tetragonal Y4InZn [P4/mmm] was studied in SevenNet-0 (machine-learned potential), where its wavenumber of the lowest-lying optical phonon at the Brillouin zone centre (negative if imaginary) equals 37.41 cm^-1.

orthorhombic LuWO4 [Cmmm] was studied in MACE-MPA-0 (machine-learned potential), where its bulk modulus B0 equals 182 GPa.

rhombohedral Ca2Pd3Zn [R-3m] was studied in WC, where its density of states N(E) averaged over approximately EF ± 0.2 eV equals 0.309 states/eV per atom.

tetragonal Co2NiAl [P4/mmm] (at 12 GPa) was studied in r2SCAN, where its wavenumber of the lowest-lying optical phonon at the Brillouin zone centre (negative if imaginary) equals 202.8 cm^-1.

Within HSE06, tetragonal TaV2N3 [P4/mmm] (constrained to the TaNb2N3 lattice) (remark: doubtful) is found to have a wavenumber of the lowest-lying optical phonon at the Brillouin zone centre (negative if imaginary) of 99.16 cm^-1.

Within evGW0@r2SCAN, Mg2HgZn5Se8 [P3m1] is found to have a theoretical band gap of 1.68 eV.

triclinic ordered Si0.5Ge0.5O2 [P1] was studied in r2SCAN, where its V/N equals 15.5 Å³ per atom.

Within PBEsol, rhombohedral GdScO2 [R-3m] (at 12 GPa) is found to have a max. atomic spin moment ms of 6.816 μB.